First-principles data

Ir(cod)Cp adsorbed on Ir(100), cod: 1,5-cyclooctadiene / r²SCAN+rVV10//rev-vdW-DF2 (remark: the same calculation in rev-vdW-DF2 missed its lab check) / formation energy (against Ir(cod)Cp(g)) -2.21 eV / formation energy (against Ir(s), CH4(g) and H2(g)) 13.84 eV
amorphous HfO2 on amorphous In2O3, In atom (bonded to 5 O at 2.11 to 2.34 Å; 2.8 Å from the defect's centre; 3.4 Å into the amorphous In2O3 from the interface) at an O vacancy with 2 N in place of 2 O beside it (charge +5; spin moment 1 μB; 0.7 Å into the amorphous In2O3 from the interface) in a stack / PBEsol ΔSCF on HSE06 geometries (remark: atoms' shifts narrowly missed their lab check; one small model of the interface; includes a wider rearrangement of the stack; an unsure alignment; atoms move off their sites; the defect has rebonded away from its first site) / initial-state part of the In 3d shift (relative to the same atom without the defect) 0.94 eV / final-state (screening) part of the In 3d shift (relative to the same atom without the defect) -0.23 eV
GeS2 glass, one CO molecule, at one cell's lowest site, centred 3.59 Å from the nearest atom of the undisturbed glass, closest contact O to S 3.32 Å / PBE0-D3(BJ) on r²SCAN+rVV10 geometries (remark: not checked against measurements; a learned potential made the glass) / solution energy (from the free gas, negative if bound) -0.30 eV
S monomer on bare AlN(10-10) / transition-state theory on HSE06//r²SCAN+rVV10 with r²SCAN+rVV10's prefactor (remark: the same calculation in r2SCAN+rVV10 missed its lab check on barriers) / rate per path of hopping in the second easiest direction (25 °C) 1.2e-15 s⁻¹ / rate per path of hopping in the second easiest direction (100 °C) 6.1e-10 s⁻¹ / rate per path of hopping in the second easiest direction (250 °C) 0.0020 s⁻¹ / rate per path of hopping in the second easiest direction (400 °C) 7.9 s⁻¹
polar orthorhombic (Pca21) Hf0.5Zr0.5O2, clamped to the polar phase's (011) plane at -3% biaxial strain, in its own lowest orientation, one quasi-random Hf16Zr16O64 cell / r²SCAN+rVV10 (remark: not checked against measurements) / energy relative to the polar Pca21 film 0.0 meV per formula unit
CH2C(CH2)N* → CH2C(CH)N* + H* on Al/Cu-terminated η2-CuAl(001) (axes b < c < a) / harmonic transition-state theory on rev-vdW-DF2 (remark: this method missed its lab check on barriers) / log10 of the forward rate constant in s⁻¹ (200 °C) -6.6 / log10 of the forward rate constant in s⁻¹ (300 °C) -3.1 / log10 of the forward rate constant in s⁻¹ (400 °C) -0.7
a-InGaZnO (In:Ga:Zn = 2:3:1), O atom (bonded to 3 Ga; 3.05 Å from the defect) at an O vacancy holding two H (charge +2; as one H on metal and a hydroxyl; the missing O was bonded to 1 In, 2 Ga and 1 Zn; nearest metals Ga at 1.8 Å, Ga at 2.3 Å, In at 2.4 Å, Zn at 2.8 Å and Ga at 3.4 Å) / DFT-r2SCAN (remark: not checked against measurements; a learned potential made the glass; without the cell's charged background, about 0.2 eV higher per unit of positive charge; with the core hole its sign may differ) / initial-state O 1s binding-energy shift (relative to its element's mean in the defect-free film) 1.24 eV / initial-state O 1s binding-energy shift (relative to the same atom without the defect) 0.42 eV
B diffusion along the Σ9 (114)[1-10] symmetric tilt grain boundary in bcc W / DFT-r2SCAN (remark: this method missed its lab check) / segregation energy from its most stable site in bulk W (negative if bound) -4.22 eV